formula, symmetry, case, method, remark, result
InTaO4, C2/m, "Hf substituting for Ta, 1 in 6", HSE06, -, calculated largest spacing between adjacent energy levels near the Fermi level 2.903 eV; calculated energy separation between the highest filled and lowest empty states 2.194 eV; total magnetic moment per cell 1 μB; highest spin moment of any atom 0.834 μB
tetragonal ScTa₂Al₄, I4/mmm, -, LAK, -, electronic density of states near the Fermi level (within about 0.4 eV) 0.395 states/eV per atom
orthorhombic Ti₂ZnGe₃, Amm2, "(010) face, 7.3 Å thick film", LDA, "doubtful: the cells may differ in a second way, such as a distortion that only some of them made, so their differences needn't come from the stated change", E_vac − EF 4.1 eV
trigonal TiTaNbMo₆, P312, -, TM, -, calculated band-gap energy 0.0 eV
ScAlO3, P21/m, "(010) surface, 8.1 Å film", HSE12s, -, valence band maximum below the vacuum level 6.5 eV
orthorhombic ordered Ge₀.₅Si₄.₅C, Pmm2, -, r2SCAN, -, electronic density of states near the Fermi level (within about 0.4 eV) 0.043 states/eV per atom
orthorhombic GaAlPAs, Pmm2, "Al-site Zn (ZnAl), 1 of 8 replaced", LDA, doubtful: it includes the strain energy of another functional's geometry, substitution energy E_sub 1.2 eV
ScInS₂, -, "film with its surfaces parallel to the (112̄0) planes, thickness ≈ 7 Å, indices referred to the ordered cell, Te substituted for the outermost S", HSEsol, -, valence band maximum below the vacuum level 5.0 eV
tetragonal Cs₂KInBr₄, I4/mmm, -, r2SCAN-L, -, formation energy per atom -1.7 eV atom⁻¹
tetragonal Ti₃Au₄Al, I4/mmm, "(100) face, 4.4 Å thick film", PET-OMat-S (machine-learned potential), -, surface energy 1.3 J/m^2
cubic Zn₄P₆N₁₂Se, I4̄3m, "neutral vacancy on the N sublattice (VN), 46-atom supercell", HSE06, -, largest displacement magnitude among host-lattice atoms 0.120 angstrom
BaMgAu₂Zn, -, "film with its surfaces parallel to the (100) planes, thickness ~9 Å, Cd replacing the outermost Au atoms", PBEsol, -, average distance from each atom to its closest neighbor 2.801 angstrom; distance between the outermost atomic planes 7.002 angstrom; nearest-neighbour separation between a substitutional atom and the host film 2.682 angstrom